GdAgSn2 [P4/mmm] | r²SCAN | modulus of rigidity: 29 GPa | Young's modulus E: 77 GPa
CsF6Mo [C2/m] | PBE | theoretical band gap: 0.1 eV
H2SSi [P21/c] | r2SCAN+D4 | theoretical smallest valence-to-conduction band separation at the same k-point: 4.41 eV
BBaN3Sr2 [P4/mmm] | r2SCAN+rVV10 | theoretical band gap: 0.2 eV
Ca2O4V [Cmce] | r2SCAN+U | theoretical smallest valence-to-conduction band separation at the same k-point: 1.07 eV
hydrated lime (Ca(OH)2) [Pca21] | r2SCAN+rVV10 | magnetic moment per atom: 0.0 μ_B/atom
N2Ta2Y [R-3m] | r²SCAN | bulk elastic modulus: 247 GPa
Zr5Sn3 [P63/mcm] | r²SCAN | mean atomic volume: 23 Å3/atom